Calculated properties

Q: What does rev-vdW-DF2 give for ML WS₂ atop polar ML α-In₂Se₃ (√7×√7 on 2×2 cells, rotated by 19°, the polar layer strained to fit, the polar layer's dipole towards WS2, which lies on its fourfold side) (remark: not checked against measurements)?
A: The conduction band offset of WS₂ relative to the polar layer is 0.710 eV and the conduction band edge Ec of WS₂ with respect to the vacuum level beneath the polar layer is -5.151 eV.